With PBEsol + Landauer transport, we obtain for the cobalt-containing Σ = 7 (321)[-111] symmetrical tilt boundary in face-centred cubic Ir (substituting for Ir, 1.21 solute atoms per nm²) (remark: the same calculation in r2SCAN missed its lab check on pure metals' clean boundaries; what a magnetic solute adds depends strongly on the functional; may not be converged) a specific resistance of one spin channel alone (spin up) of 1.52 fΩ m² and a specific resistance of one spin channel alone (spin down) of 1.48 fΩ m².
With LDA + Landauer transport, we obtain for Mn at the Σ19 (331)[1-10] symmetric tilt CSL boundary in fcc Cu (substituting for Cu, 3.59 solute atoms per nm²) (remark: the same calculation in r2SCAN missed its lab check on pure metals' clean boundaries; what a magnetic solute adds depends strongly on the functional; may not be converged) a specific resistance of one spin channel alone (spin up) of 0.566 fΩ m² and a specific resistance of one spin channel alone (spin down) of 1.04 fΩ m².